Calculated properties

At the SevenNet-0 (machine-learned potential) level, a neutral Al interstitial in Ga3Al4As6Sb (Imm2) (28-atom cell, from the pure elements) shows a formation energy E$_f$ of 1.6 eV.
At the HISS level, a neutral Ge vacancy in Hf2GeSb (P63/mmc) (32-atom cell) shows a density of states N(E) averaged over approximately E$_F$ ± 0.4 eV of 0.383 states/eV per atom.